First-principles data

[G0W0@ωB97X-D3(BJ)//ωB97X-D3(BJ)] gaseous Cu(MeCp)2, name: bis(methylcyclopentadienyl)copper (remark: not checked against measurements): ionization energy of occupied level 19, counted from the highest, degenerate levels grouped = 12.6 eV, ionization energy of occupied level 20, counted from the highest, degenerate levels grouped = 12.6 eV, ionization energy of occupied level 21, counted from the highest, degenerate levels grouped = 13.1 eV, ionization energy of occupied level 22, counted from the highest, degenerate levels grouped = 13.1 eV, ionization energy of occupied level 23, counted from the highest, degenerate levels grouped = 13.1 eV, ionization energy of occupied level 24, counted from the highest, degenerate levels grouped = 13.1 eV
[rev-vdW-DF2] CH3COCHCOCH3 adsorbate layer on the iridium (100) surface, 1.86 nm² cell, acac: acetylacetonate: WF at 2.1 per nm² = 4.24 eV, adsorbate Bader charge, averaged over the adlayer, at 2.1 adsorbates/nm² = -0.70 e, WF at 2.7 per nm² = 3.90 eV, adsorbate Bader charge, averaged over the adlayer, at 2.7 adsorbates/nm² = -0.69 e, WF at 3.2 per nm² = 3.55 eV, adsorbate Bader charge, averaged over the adlayer, at 3.2 adsorbates/nm² = -0.75 e
[ωB97M-V/C-PCM//B3LYP-D4] the aqueous cleavage of the Si-O bond of Si(OSiH3)(OH)2-OSiH3 (a cluster model of SiO2) by H3PO4, 2 further explicit waters, etchant at 1 mol/L, associative path (remark: this method missed its lab check; the change with temperature is unreliable): log10 of the pseudo-first-order Eyring rate constant per bond in s⁻¹ at 80 °C and 1 mol/L etchant = 0.8, log10 of the pseudo-first-order Eyring rate constant per bond in s⁻¹ at 160 °C and 1 mol/L etchant = 1.0
[PBEsol ΔSCF on r²SCAN geometries] hexagonal La2O3, Hf-O pair (Hf_{La}–O_{i}), charge +1, on the O site with 6 La at 2.73 Å, atom: Hf with 6 O at 2.06 to 2.24 Å, part of the defect (remark: such values missed their lab check, which had only other elements; the frozen core may make Hf's shifts 10 to 20% too large): Hf 4f core-level shift with respect to Hf_La in the +1 charge state = 0.08 eV
[DFT-r2SCAN] O vacancy near the interface of SiO2 on Si-strained Si0.5Ge0.5(001), 5.7 Å into the amorphous SiO2 from interface 1, total charge 0, reaction: Si-Si + HF → Si-F + H-Si (remark: one path at one site in one model; the reactants have a lower arrangement; not checked against measurements): energy change from the isolated neutral site and gaseous HF to the initial state = -0.06 eV
[ωB97M-V with measured sublimation enthalpies] reaction 1/4 [CuCl]4(g) + 1/2 HCOOH(g) → Cu(s) + 1/2 CO2(g) + HCl(g) (remark: this method missed its lab check): Δ_rH(298 K) = -0.01 eV
[RPBE on r²SCAN+rVV10 geometries] one Ca atom on free-standing nanoporous graphene with a F-terminated one-ring pore (6 C atoms removed, 6 rim atoms each bonded to one F) (remark: not checked against measurements; a trap on the path costs more to leave; leaving the opening costs more): through-plane migration barrier across the sheet from the landing site = 0.01 eV
[DFT-HSE06] m-HfO2, Sn-N pair (Sn_{Hf}–N_{i}), charge +2, spin 1/2, about C1 symmetry, nucleus: N with 2 O at 1.34 to 1.37 Å and 4 Hf at 2.38 to 2.94 Å, part of the defect and with the most spin: smallest-magnitude principal value of the ¹⁴N hyperfine tensor = 1.22 MHz, intermediate-magnitude principal value of the ¹⁴N hyperfine tensor = 3.00 MHz, largest-magnitude principal component of the nitrogen-14 hyperfine interaction = 129 MHz, core-polarization correction to the ¹⁴N Fermi-contact hyperfine coupling = -41.8 MHz
[ωB97M-V//ωB97X-D3(BJ)] gas-phase reaction TiF4 + CH3CH2OH → Ti(CH3CH2O)F3 + HF: Eckart tunnelling factor κ at 100 °C for the highest TS = 1.1, Eckart tunnelling factor κ at 200 °C for the highest TS = 1.1, Eckart tunnelling factor κ at 300 °C for the highest TS = 1, Eckart tunnelling factor κ at 400 °C for the highest TS = 1
[DFT-r2SCAN] β-Si3N4, Al-Si pair (Al_{Si}–Si_{N}), in its lowest form at each charge (remark: the pair may not be bound; not checked against measurements): relaxation volume of the defect with charge 0 = 19.2 Å³, biaxial strain coefficient of the formation energy, (001) plane, tensile strain positive, charge state q = 0 = -713 meV/%, rate of change of the formation energy with uniaxial-stress tensile strain along [100], q = 0, lowest value over orientations = -235 meV/%, highest slope of formation energy vs. tensile strain among defect orientations, uniaxial stress along [100], charge 0 = -177 meV/%
[LAK on r²SCAN geometries] amorphous In-Ga-Zn oxide (In:Ga:Zn = 1:1:2), O atom (bonded to 2 Ga and 1 Zn; 2.83 Å from the defect) at interstitial H (charge -1; as H on metal; nearest metals Zn at 1.6 Å, Zn at 1.9 Å, Ga at 2.5 Å, Zn at 2.6 Å and Ga at 3.0 Å) (remark: such values missed their lab check; a learned potential made the glass; usually not the lowest form at this charge): ¹⁷O NMR quadrupolar coupling parameter C_Q = 3.96 MHz
[r²SCAN-D4/SMD//B3LYP-D4] aqueous cleavage of the Si-O bond of SiF-O at a corner of the prism Si6O9, on the edge between its two triangles, whose other corners bear H (a cluster model of SiO2) by water (helped by H3PO4), 3 further explicit waters, etchant at 1 mol/L, associative path (remark: this method missed its lab check): effective activation Gibbs energy at 25 °C (maximum rise above the lowest preceding minimum, reactants included) = 59.2 kJ/mol, log10 of the pseudo-first-order Eyring rate constant per bond in s⁻¹ at 25 °C and 1 mol/L etchant = 2.4
[HSE06 on r²SCAN+rVV10 geometries] tetragonal (P42/nmc) HfO2 with Sc on 6.25% of the cation sites and Mo on 3.12% of the cation sites, stress-free, one quasi-random Hf29Sc2MoO64 cell (remark: not checked against measurements): shift of the highest occupied level from its position in the polar Pca2_1 phase, using anion alignment = -0.14 eV, CBM position referenced to the CBM of the polar Pca21 phase, using anion alignment = 0.33 eV
[PBEsol on r²SCAN geometries] TaN (space group P-62m), V migration by the vacancy mechanism, on Ta's site, paired with a vacancy of Ta (remark: not checked against measurements; may not be converged with the cell's size): impurity–vacancy binding energy (positive if attractive) = -0.01 eV
[HSE06 + transition-state theory with a kT/h prefactor] a regular N atom near the interface of Si3N4 on Si(001), 0.1 Å into the Si from interface 1, total charge +1, reaction: H in a bond of the channel → H on the interface's N (remark: one path at one site in one model; the products have a lower arrangement; not checked against measurements): log10 of the ZPE-corrected reverse rate constant in s⁻¹ at 125 °C = -1.1, log10 of the ZPE-corrected reverse rate constant in s⁻¹ at 400 °C = 4.8
[ωB97X-D3(BJ)] intermediate of the gas-phase ligand exchange Sc(N(CH3)2)3 + Al(CH3)3 → Sc(N(CH3)2)2(CH3) + Al(N(CH3)2)(CH3)2, singlet, with both the old and the new bonds: entropy minus the summed entropies of the isolated reactants, all at 1 bar and 298 K = -207.8 J/(mol K), overall charge on the first reactant's atoms by Hirshfeld (stockholder) partitioning = 0.09 e